Task: estimate the BEEF-vdW (Quantum ESPRESSO, free layers: 2, layers: 4) result for O2 on strained Re(0001) (ε = -4.8%) with 3/4 ML O*.
Answer: O2 dissociation barrier 0.56 eV and O2 dissociative adsorption energy -5.33 eV

Task: estimate the the mean of r²SCAN and BEEF-vdW result for oxygen on a monolayer of Co on Cu(111).
Answer: O adsorption energy at 1/4 ML -2.97 eV, O adsorption energy from 1/4 to 1/2 ML -2.03 eV, O adsorption energy from 1/2 to 1 ML -1.64 eV, change in work function at 1/4 ML 0.18 eV, upright O vibration at 1/4 ML 463 cm⁻¹ and energy of swapping the top two layers under oxygen 0.57 eV/atom

Task: estimate the PET-MAD (a learned potential) result for a Σ5(210) grain boundary in Cu with its roomy atom taken out and its tight atom taken out, in a 2-fold cell.
Answer: segregation energy per defect -1.19 eV, boundary energy 0.973 J/m² and excess volume 0.337 Å

Q: What does HSE06 (VASP, on relaxed structures) give for Be migration along the Si⁰–Si²⁺–O path at the Si(001)/SiO2 interface (model A, entry 12, Si–Si distance 2.33 Å, Si–O–Si angle 138°)?
A: The energy change in the hop is -1.23 eV and the migration barrier is 0.556 eV.